First-principles data

beta-Ga2O3 in C2/m, Be on Ga's site next to Ca on Ga's site, charge 0, at a 6-fold site of Ga and a 4-fold site of Ga, C1 symmetry, atom: the defect's O, with 1 O, 1 Be, 1 Ga and 1 Ca as neighbours by r2SCAN => on-site IFC along the stiffest principal axis (rest of the lattice fixed) 23.5 eV/Å², second-largest eigenvalue of the single-atom Hessian (all other atoms frozen) 11.4 eV/Å², self-force constant along the softest principal axis with the rest of the lattice frozen 4.50 eV/Å²
parallel-plate capacitor of wurtzite-type Al₀.₆₇Sc₀.₃₃N(0001) with both W(110) plates grounded, 8 cation planes thick, ordered alloy with zigzag chains of the rarer cation, bcc W strained to fit the film, abrupt single-domain model, with 1/3 N added for each outermost cation at its top interface, polarized away from the top interface by RPBE on r2SCAN+rVV10 geometries (remark: not checked against measurements) => electric field in the film perpendicular to the interfaces (positive in the polarisation direction) 1.4 MV/cm
HfSiO₄ glass, reaction Si-O + HBr → Si-Br + H-O of one molecule with one Si-O bond, single typical site: bond length 1.62 Å, Si under attack with 4 O neighbors, departing O with 2 Si neighbors and a bond angle of 138° by transition-state theory on r2SCAN+rVV10 (remark: not checked against measurements; a learned potential made the glass; the search is unsure in glasses with a metal; rough, as the saddle's unstable mode wasn't resolved; no tunnelling or back reaction) => log₁₀ k (k in s⁻¹, from the reactant complex, 400 °C) -2.1, base-10 logarithm of the per-bond reaction rate in s⁻¹ under equilibrium with the gas phase (p = 1 bar, T = 400 °C) -11.4, log₁₀ k (k in s⁻¹, from the reactant complex, 900 °C) 3.9, base-10 logarithm of the per-bond reaction rate in s⁻¹ under equilibrium with the gas phase (p = 1 bar, T = 900 °C) -4.5
monoclinic ZrO₂ in No. 14, F(O)–N(O), charge +1, spin 1/2, on the O site with 3 Zr at a mean 2.09 Å and the O site with 3 Zr at a mean 2.09 Å, about C1 symmetry, nucleus: N with 3 Zr at 2.13 to 2.20 Å, part of the defect and with the most spin by HSE06 (remark: this charge is never the stable one) => ¹⁴N isotropic hyperfine coupling constant 16.7 MHz, nitrogen-14 anisotropic hyperfine parameter (A∥ − a)/2 36.3 MHz, ¹⁴N NQCC 6.37 MHz, asymmetry parameter η 0.01, net unpaired spin inside the atomic Voronoi polyhedron 0.855 electrons, Ns↑ − Ns↓ in the atom's PAW sphere 0.016 electrons
gaseous CoCl2(thf), name: dichloro(tetrahydrofuran)cobalt by G0W0@ωB97X-D3(BJ)//ωB97X-D3(BJ) (remark: not checked against measurements) => binding energy of the occupied level numbered 25 from the HOMO, degenerate sets counted once 15.0 eV, binding energy of the occupied level numbered 26 from the HOMO, degenerate sets counted once 15.3 eV, binding energy of the occupied level numbered 27 from the HOMO, degenerate sets counted once 15.4 eV, binding energy of the occupied level numbered 28 from the HOMO, degenerate sets counted once 16.1 eV, binding energy of the occupied level numbered 29 from the HOMO, degenerate sets counted once 16.2 eV, binding energy of the occupied level numbered 30 from the HOMO, degenerate sets counted once 18.2 eV
HfZrO₄ in No. 7, La(Zr)–W(Hf), polar orthorhombic phase, Hf and Zr in alternate (001) planes, charge 0, spin 1/2, about C1 symmetry, nucleus: Zr with 7 O at 2.03 to 2.26 Å, 3.46 Å from the atom with the most spin by r2SCAN on HSE06 geometries (remark: not checked against measurements) => ⁹¹Zr nuclear quadrupole coupling constant (NQCC) 24.0 MHz
bare W(110), surface W atom (bonded to 10 W, and to C of the adsorbate; level with the adsorbate-free surface's top heavy atom; one of 3 alike) beside the adsorbed product of the step AlMe* → Al* + Me* (earlier: AlMe3 monomer dissociates at its bond to Me, then the fragment gives Me to the face), coverage 0.88 per nm² by RPBE ΔSCF on r2SCAN+rVV10 geometries (remark: its lab check passed, but had no case like this; the product may have lower forms) => W 4f7/2 binding energy (referenced to the Fermi level, calibrated to one measured line) 31.20 eV, W 4f7/2 chemical shift referenced to the substrate's own W 4f7/2 line -0.20 eV
2H-AlN, Hf(Al)–Ti(Al), ground-state configuration in each charge state by HSE06 (remark: not checked against measurements) => relaxation volume for q = +1, EF at the VBM 12.1 Å³, V_rel (q = +1, EF = CBM) 19.1 Å³, slope of defect formation energy vs. (001) biaxial tensile strain, charge state +1, Fermi level at VBM -268 meV/%, dE_f/dε for uniaxial stress ∥ [100] (ε > 0 in tension, q = +1, EF = E_VBM, min. over orientations) -109 meV/%, maximum strain derivative of the defect formation energy over orientations, uniaxial tension along [100], charge state +1, Fermi level at the VBM -88 meV/%
hydroxylated α-cristobalite SiO₂(101) (single silanols, 4.9 OH/nm²), band of the O-H stretch of weakly hydrogen-bonded OH bonded to Si (one mode per cell) at the reacting site after the step O-Hf(OMe)3* + H2S → O-Hf(OMe)2(SH)* + MeOH (earlier: Hf(OMe)4 monomer binds at O-H and loses OMe as MeOH), cell area 1.6 nm² by PBEsol (remark: such values missed their lab check in r2SCAN+rVV10; the product may have lower forms) => wave number (harmonic) 3385 cm⁻¹
amorphous In-Ga-Zn oxide (In:Ga:Zn = 1:3:2), Ga atom (with a share of the trapped electrons; neighbours O at 1.92, 1.93 and 1.94 Å; nearest metal Zn at 2.56 Å; 1.55 Å from the defect) at an O vacancy (charge 0; the missing O was bonded to 2 Ga and 2 Zn; nearest metals Zn at 1.5 Å, Ga at 1.5 Å, Zn at 2.3 Å, Ga at 2.3 Å and Ga at 3.5 Å) by HSE06 on r2SCAN geometries (remark: such values missed their lab check; a learned potential made the glass) => gallium-71 quadrupolar coupling C_Q -17.9 MHz, electric field gradient asymmetry parameter 0.77
gaseous PMe, name: methylphosphorus by binary-encounter-Bethe (BEB) theory on G0W0 levels//ωB97X-D3(BJ) (remark: this method missed its lab check) => total electron-impact ionization cross section at the peak 7.24 Å²
gaseous Co(NH2)(cod), name: amido(1,5-cyclooctadiene)cobalt by ωB97M-V//ωB97X-D3(BJ) => contribution of cobalt 3d atomic orbitals to the molecular orbital that loses an electron on vertical ionization 73 %, contribution of carbon 2p atomic orbitals to the molecular orbital that loses an electron on vertical ionization 12 %, contribution of nitrogen 2p atomic orbitals to the molecular orbital that loses an electron on vertical ionization 11 %, r.m.s. radius of the orbital that loses an electron on vertical ionisation 1.4 Å
N_3≡Sb configuration, Sb substituting for the dangling-bond Si, near the interface of Si₃N₄ on the polar Al₀.₂₅Ga₀.₇₅N faces, N-face (0001̄) Al₀.₂₅Ga₀.₇₅N/a-Si₃N₄ interface 2, 5.1 Å into the Si₃N₄ by r2SCAN (remark: one site in one model; its depth differs with its charge; not checked against measurements) => passivation reaction energy (negative if exothermic) exchanging atoms with rhombohedral Sb and Si (Fermi level at mid-gap of Al0.25Ga0.75N) 1.40 eV
phosphorus vacancy in the vicinity of the interface between a pseudomorphic In₀.₅Ga₀.₅As layer and InP(001), 8.2 Å deep in InP, measured from interface 1, 4-fold coordinated by In by TASK (remark: one site in one model; shallow levels aren't counted) => stable charge state q at EF = EV (In₀.₅Ga₀.₅As) 1 e, charge state with the lowest formation energy for EF at the CBM of In₀.₅Ga₀.₅As -1 e
amorphous Ga-Zn oxide (Ga:Zn = 1:5), O atom (bonded to 1 Ga and 3 Zn; 3.93 Å from the defect) at interstitial H (charge -1; as H on metal; nearest metals Zn at 1.6 Å, Zn at 1.8 Å, Zn at 3.0 Å, Zn at 3.0 Å and Zn at 3.2 Å) by LAK on r2SCAN geometries (remark: such values missed their lab check; a learned potential made the glass; usually not the lowest form at this charge; the sign means little, as η is near 1) => C_Q (e²qQ/h) of ¹⁷O -2.39 MHz
surface-hydroxylated m-HfO₂(001) (7.6 OH_br/nm²), surface O atom (bonded to H and 2 Hf, and to Al of the adsorbate; 0.1 Å above the adsorbate-free surface's top heavy atom) beside the adsorbed product of the step O-H* + AlMe2Cl → O-AlMeCl* + CH4, adsorbed at an areal density of 0.95/nm² by PBEsol ΔSCF on r2SCAN+rVV10 geometries (remark: its lab check passed, but had no case like this; the product may have lower forms) => binding energy Eb of the oxygen 1s level with respect to the vacuum level of the surface without adsorbates (calibrated to one measured line) 537.36 eV, O 1s chemical shift referenced to the substrate's own O 1s line 1.95 eV
the reaction CCCHCHCO* → CCHCHCC* + O* on Ir(100) by optB88-vdW//rev-vdW-DF2 (remark: not checked against measurements) => reaction energy with each species adsorbed separately 0.25 eV
otherwise H-terminated Si(110), band of the Si-H stretch of SiH bonded to three Si (the higher in wavenumber of 2 such; one mode per cell) at the reacting site after the step SiH3CH3(g) → SiH3* + CH3* (at two bonded surface atoms (bare Si and bare Si)), cell area 1.3 nm² by rev-vdW-DF2 (remark: not checked against measurements; the product may have lower forms) => per-cell infrared absorption intensity for light polarized normal to the surface 6.6 km/mol
ZB GaAs, Si(As)–V(Ga), charge -1, spin 1/2, about Cs symmetry, nucleus: As with 4 Ga at 2.45 to 2.47 Å, 4.0 Å from the atom with the most spin by DD-PBE0 on HSE06 geometries (remark: this charge is never the stable one; the isotropic part lacks core polarization) => ⁷⁵As isotropic hfcc 32.5 MHz, axial component T of the As-75 hyperfine tensor (A∥ = a_iso + 2T) 15.0 MHz
gas-phase ligand exchange between WO₂Cl₂ and AlH(CH₃)₂ to form WH(O)₂Cl and Al(CH₃)₂Cl by transition-state theory with Eckart tunneling on CCSD(T)//ωB97X-D3(BJ) (remark: not checked against measurements; in ωB97M-V at 300 °C it's limited by collisions, so only an upper bound; overstated, as the saddle lies below the reactants; its basis overbinds saddles with such heavy atoms, so the barrier is probably too low) => decadic logarithm of the reaction rate constant in cm³ per molecule per second at 100 °C in the high-pressure limit -9.5, decadic logarithm of the reaction rate constant in cm³ per molecule per second at 200 °C in the high-pressure limit -9.4, decadic logarithm of the reaction rate constant in cm³ per molecule per second at 300 °C in the high-pressure limit -9.5, decadic logarithm of the reaction rate constant in cm³ per molecule per second at 400 °C in the high-pressure limit -9.8
amorphous oxide with a metal composition of In:Ga:Zn = 3:2:1, O atom (bonded to 4 In at 2.07 to 2.30 Å), sample 6, generated by quenching, no defect introduced by r2SCAN (remark: such values missed their lab check; a learned potential made the glass) => C_Q (e²qQ/h) of ¹⁷O -1.61 MHz, electric field gradient asymmetry parameter 0.58
H_i defect in amorphous In-Sn oxide, cation ratio In:Sn = 9:1, site average, O bonded to 1×In + 2×Sn by r2SCAN (remark: a learned potential made the glass; not checked against measurements) => energy referenced to the average over O sites, charge +1 0.17 eV
an extra N atom in amorphous Ta50Si20N30, in one cell, at the highest saddle of the easiest endless path, with nearby atoms Si 1.76, Ta 2.04, Ta 2.13 Å away, without zero-point energy by RPBE on rescaled r2SCAN geometries (remark: not checked against measurements; exchange with the host's own atoms wasn't searched, and may be easier; for H in metallic glasses such barriers are mostly above the measured ones; a learned potential made the glass) => Ea for permeation from N₂(g) per atom 1.04 eV, diffusion activation energy ED 1.64 eV
Si(CH₃)₂(OH)–OSiH₃ + H₂F₃⁻(aq) (Si–O cleavage, low-k SiCOH cluster model), with 3 extra explicit water molecules and 1 M etchant, via an associative route by ωB97M-V/C-PCM//B3LYP-D4 (remark: this method missed its lab check) => ΔG of the reactant complex vs. separated reactants (25 °C) 29.2 kJ/mol, free energy of the Si–F bond-forming transition state TS1 relative to the isolated reactants at 25 °C 78.8 kJ/mol, ΔGIM relative to the sum of the isolated reactants (adduct intermediate, T = 25 °C) 68.9 kJ/mol, G_rel of transition state 2 (H transfer and Si–O bond rupture, 25 °C, zero at the isolated reactants) 75.8 kJ/mol, Gibbs free energy of the product complex relative to the separated reactants at 25 °C 24.3 kJ/mol
gas-phase ligand exchange MoO2(acac)2 + Al(CH3)3 → MoO2(acac)(CH3) + Al(acac)(CH3)2, acac: acetylacetonate by ωB97M-V//ωB97X-D3(BJ) (remark: not checked against measurements) => enthalpy of the singlet transition state relative to the separated reactants at 298 K -18.8 kJ/mol
Cu in No. 225, Mn_Cu–Ti_Cu defect pair, supercell size 108 sites, actual separation 2.67 Å, lattice-site separation 2.53 Å, 4 shared neighboring host atoms, ↑↓ spin configuration by PBEsol on rescaled r2SCAN geometries (remark: the same calculation in r2SCAN missed its lab check on indium's pairs in Cu and Ag) => binding energy of the complex (positive if association is favoured) -0.006 eV
Ge(100)-(2×1), with one SH and one H on each dimer, and every SH on the same side of the row, etch step (*Ge)2(*GeH)Ge(SH) + HF(g) → (*Ge)2(*GeH)GeF + H2S(g) (HF replacing SH), at the Ge that starts bonded to S at 2.27, Ge at 2.45, Ge at 2.46 and Ge at 2.51 Å, whose 2.27 Å bond breaks, 1.28 nm² cell by r2SCAN+rVV10 (remark: this method missed its lab check on barriers) => forward barrier from the adsorbed state 1.17 eV, barrier height relative to the separated reactants 0.66 eV, reverse activation barrier with respect to the adsorbed final state 0.79 eV
Ga_As centre near the interface of HfO₂-capped GaAs(110), at 3.1 Å into GaAs off interface 1, the GaAs (110) upper face bordering HfO₂, with bonds to 4 Ga by r2SCAN (remark: one site in one model; one charge is only metastable; the same calculation in HSE06 missed its lab check) => (+1/0) charge transition level above the VBM of GaAs -0.04 eV
O vacancy with added H near the amorphous HfO₂/amorphous InGaZn₄O₇ interface, z = 0.6 Å into amorphous InGaZn₄O₇, with z = 0 at interface 1 by HISS (remark: one site in one model; the defect moves or rebonds away from this site; a lower state of another sort isn't counted; a lower structure may be missing; the passivant doesn't stay bonded at the defect; a nearby site is lower; includes a wider rearrangement of the stack; its depth differs with its charge; not checked against measurements) => energy required to remove the H atom to a free atom, with the Fermi level at the CBM of amorphous InGaZn₄O₇ 3.32 eV
clean (111) surface of Cu₂O, surface O atom (bonded to 3 Cu, and to Si of the adsorbate; level with the adsorbate-free surface's top heavy atom) beside reacted SiHCl3 (split into Cl2HSi (on Cu and O) and Cl (on Cu)), adsorbed at an areal density of 0.81/nm² by r2SCAN+rVV10 (remark: another termination may be more stable; the surface is metastable, as it has a lower form; includes a rearrangement of the slab; other products may be lower) => shortest O–Cu bond length 1.91 Å, O-Cu bond length (max) 2.04 Å, r(O_surf–Si_ads) 1.62 Å
bare (100) surface of TiN, ordered monolayer of the carboxylic acid C7HF5O2 (R-COOH → RCOO* + ½ H2, R = pentafluorophenyl), surface density 3.74 molecules per nm², 2 in each cell by BEEF-vdW on rev-vdW-DF2 geometries (remark: not checked against measurements) => monolayer formation energy per molecule from the uncoated substrate and the vapor (negative values favorable) -2.58 eV, bare-surface work function Φ0 3.15 eV
Si–N bond cleavage in Si(NH₂)₂F-N(SiH₃)₂ (a silicon nitride cluster model) by OH⁻ with N(CH₃)₄⁺ in aqueous solution, associative route in 1 M pre-associated etchant with 3 extra explicit solvent waters by LC-ωPBE-D3(BJ)/SMD//B3LYP-D4 (remark: this method missed its lab check; ωB97M-V's Si-N barriers are far below those from measured etch rates) => ΔG‡(25 °C, largest rise from reactants or any earlier minimum) 58.8 kJ/mol, log10 of the Eyring rate constant per bond (s⁻¹) at 25 °C and 1 M preassociated etchant 2.5